Simulation summary

- Al$_{2}$Fe$_{25}$ (space group #139), middle pair: DFT-r2SCAN shortest distance between the two Al atoms 3.966 Å
- Mg$_{9}$AlPd$_{4}$Cu$_{2}$ (space group #1), close pair: DFT-r2SCAN shortest distance between the two Al atoms 3.051 Å
- Ca$_{2}$Sc$_{2}$AlZn$_{7}$ (space group #35), close pair: DFT-r2SCAN shortest distance between the two Al atoms 2.719 Å